Calculated properties

* Ti3C2N [P-3m1], uniaxial [1-100] strain of +2.4%: PBEsol cell volume per atom 9.8 A^3/atom
* ZrSi [F-43m]: LAK (remark: doubtful: it includes the strain energy of another functional's geometry) formation enthalpy 0.32 eV atom⁻¹; vs experiment: ZrSi (phase not stated): formation enthalpy = -159 kJ/mol, or -0.824 eV/atom
* AgTi2ZrN [P4/mmm], uniaxial [110] strain of +2%: HSE06 (remark: without LO-TO splitting) highest Γ-point phonon frequency 619 1/cm
* YScIn2N4 [P4mm]: r2SCAN (remark: without LO-TO splitting) highest Γ-point phonon frequency 623 1/cm